At the PET-OMAD-S (machine-learned potential) level, LiAlGe (space group F-43m) shows a polycrystalline P-wave velocity of 5.900 km/s, a vt (polycrystal) of 3.613 km/s and a Debye temperature from elastic constants of 456.5 K.
At the PBEsol level, Fe2Co3Ni (space group C2/m) shows a polycrystalline P-wave velocity of 6.228 km/s, a vt (polycrystal) of 3.219 km/s and a Debye temperature from elastic constants of 486.8 K.
According to SevenNet-l3i5 (machine-learned potential), YScIrNi (space group F-43m) has a polycrystalline P-wave velocity of 4.404 km/s, a vt (polycrystal) of 1.870 km/s and a Debye temperature from elastic constants of 239.4 K.
At the PBEsol level, Ni2CuZn (space group C2/m) shows a polycrystalline P-wave velocity of 5.522 km/s, a vt (polycrystal) of 2.771 km/s and a Debye temperature from elastic constants of 414.5 K.
At the PET-MAD-S 1.6 (machine-learned potential) level, FrCsAgTlCl6 (space group F-43m) shows a polycrystalline P-wave velocity of 3.371 km/s, a vt (polycrystal) of 1.780 km/s and a Debye temperature from elastic constants of 191.5 K.
According to PBEsol, Co3IrGe4 (space group Pm) has a polycrystalline P-wave velocity of 5.262 km/s, a vt (polycrystal) of 2.737 km/s and a Debye temperature from elastic constants of 384.9 K.
According to PBEsol, Ga2Al2As3Sb (space group Fmm2) has a polycrystalline P-wave velocity of 4.995 km/s, a vt (polycrystal) of 2.852 km/s and a Debye temperature from elastic constants of 326.3 K.
According to PBEsol, NbMoPt6 (space group P-6m2) has a polycrystalline P-wave velocity of 4.859 km/s, a vt (polycrystal) of 2.454 km/s and a Debye temperature from elastic constants of 330.7 K.
At the MACE-MPA-0 (machine-learned potential) level, PtGe2 (space group Fm-3m) shows a polycrystalline P-wave velocity of 3.957 km/s, a vt (polycrystal) of 1.701 km/s and a Debye temperature from elastic constants of 215.8 K.
According to PBEsol, KLi2SbSe3S (space group Cm) has a polycrystalline P-wave velocity of 3.331 km/s, a vt (polycrystal) of 1.828 km/s and a Debye temperature from elastic constants of 205.4 K.
At the HSE06 level, Zr2Zn2Al3In (space group Fmmm) shows a polycrystalline P-wave velocity of 5.893 km/s, a vt (polycrystal) of 3.585 km/s and a Debye temperature from elastic constants of 452.7 K.
At the PET-OMat-S (machine-learned potential) level, TiRu6Rh (space group Fm-3m) shows a polycrystalline P-wave velocity of 6.142 km/s, a vt (polycrystal) of 3.339 km/s and a Debye temperature from elastic constants of 459.8 K.
According to r2SCAN, NbMo (space group Cmmm) has a polycrystalline P-wave velocity of 5.843 km/s, a vt (polycrystal) of 2.770 km/s and a Debye temperature from elastic constants of 363.1 K. In experiments on Nb0.5Mo0.5 (alloy, bcc, Im-3m), the Debye temperature is 380 K (calorimetric).
According to PBEsol, LaPdGa (space group C2/m) has a polycrystalline P-wave velocity of 3.769 km/s, a vt (polycrystal) of 1.685 km/s and a Debye temperature from elastic constants of 204.4 K.
According to SevenNet-l3i5 (machine-learned potential), Ba2RuAlO6 (space group Fm-3m) (remark: not the ground state) has a polycrystalline P-wave velocity of 6.213 km/s, a vt (polycrystal) of 3.246 km/s and a Debye temperature from elastic constants of 462.5 K.
According to SevenNet-l3i5 (machine-learned potential), YScAgIn (space group F-43m) has a polycrystalline P-wave velocity of 3.635 km/s, a vt (polycrystal) of 1.506 km/s and a Debye temperature from elastic constants of 176.0 K.